Simulation summary

Co2PtPd in P4/mmm, +1% uniaxial strain along [001], other dimensions held
functional: DFT-PBEsol
computed band gap: 0.00 eV

SnSi7C8 in R3m, +2% biaxial strain in the (0001) plane
functional: DFT (LDA)
computed band gap: 1.00 eV

CsInBiH in P3m1, #156, under biaxial strain of +2% in the (0001) plane
functional: sX-LDA
remark: doubtful: the gap is so narrow that the bands may be crossed or inverted
computed band gap: 0.05 eV

Pt₄GeS₅ in R-3m, #166
functional: SOGGA
computed band gap: 0.00 eV

MnNiZn₆ in Fm-3m, #225
functional: WC
remark: not the ground state
computed band gap: 0.00 eV

RbMnSe₂ in C2/c, #15
functional: DFT-PBEsol
computed band gap: 0.00 eV

YNiGeSi in Cmcm, #63
functional: DFT (r2SCAN)
computed band gap: 0.00 eV

RbMgCuTe₂ in I-4m2, #119, uniaxially strained by +3% along [110]
functional: WC
computed band gap: 1.41 eV

infinite-layer SrCuO₂, uniaxially strained by -0.75% along [001]
functional: hybrid DFT (HSE06)
computed band gap: 0.00 eV
experiment: unstrained SrCuO2 (phase not stated): optical gap 1.8 eV (charge-transfer gap)

CV₂ in Pbcn, #60, under an applied pressure of 5 GPa
functional: DFT-PBEsol
computed band gap: 0.00 eV
experiment: VC0.5 (alloy, orthorhombic, Pbcn) at ambient pressure: band gap 0 eV (a metal, no gap)

CdSn₂Zn₃O₆ in P4mm, #99
functional: hybrid DFT (HSE06)
computed band gap: 0.60 eV

Li₂Ni₃As in R-3m, #166
functional: hybrid DFT (HSE06)
computed band gap: 0.00 eV

Pb₂Mo₂NO₅ in P4/mmm, #123
functional: PBEsol+DMFT
computed band gap: 0.00 eV

LiMnAu₂ in Fm-3m, #225, spin-parallel state
functional: DFT (r2SCAN)
computed band gap: 0.00 eV

Ti₂NiZn₅ in I4/mmm, #139, under biaxial strain of +1% in the (110) plane
functional: DFT-PBEsol
computed band gap: 0.00 eV

ordered In₀.₅Al₀.₅As in P3m1, #156
functional: WC
computed band gap: 0.40 eV

HfZr2Pt4Bi4 in I-42m
functional: hybrid DFT (HSE06)
computed band gap: 0.63 eV

Sr₄Ca₂SnGeSe₈ in C2/m, #12, [001]–[010] shear strain: +3.6%
functional: hybrid DFT (HSE06)
computed band gap: 2.26 eV

La2CuSn6 in Amm2, +3% biaxial strain in the (001) plane, other dimensions held
functional: vdW-DF-C09
computed band gap: 0.00 eV

Y₂Se₃ in P-3m1, #164, [1-100]–[0001] shear strain: +0.75%
functional: DFT-PBEsol
computed band gap: 1.00 eV

C6H28N6S6Si2 in P-1
functional: hybrid DFT (HSE06)
computed band gap: 4.45 eV

Sr₂Ru₂CP₂ in C2/m, #12, in the Sr₂Fe₂CP₂ lattice
functional: DFT-PBEsol
computed band gap: 0.00 eV

BeZn3S3Se in Cm
functional: DFT (r2SCAN)
computed band gap: 2.94 eV

CdZn₂STe₂ in C222, #21, under biaxial strain of +1% in the (001) plane
functional: hybrid DFT (HSE06)
computed band gap: 0.66 eV